Simulation summary

We ran DFT (r2SCAN) on S on As's site at the As core of the Lomer edge dislocation in gallium arsenide (F-43m) (Burgers vector 1/2⟨110⟩, line along ⟨110⟩, glide plane (001), core structure: 5/7 ring, one defect per 16.0 Å of line) (remark: the crystal between the cell's cores is strongly sheared) and found that its shortest interatomic distance from S in the bulk crystal (charge state +1) is 2.49 angstrom and its Löwdin atomic charge on S in the bulk (q = +1) is -0.10 e.
We ran DFT (PBEsol) on S on Cu's site at the 1/2⟨110⟩ 60° dislocation in copper (Fm-3m) (b = 1/2⟨110⟩, line direction ⟨110⟩, slip plane (111), defect spacing of 7.6 Å along the line) and found that its bulk value of the shortest S bond length is 2.54 angstrom and its Lowdin charge of S, bulk is -0.67 e.